First-principles data

Within HISS, ordered SnS0.5Te1.5 [Cm] is found to have a calculated band gap of 0.9 eV.
Within DFT (LDA), VFe [C2/c] is found to have a calculated band gap of 0.0 eV.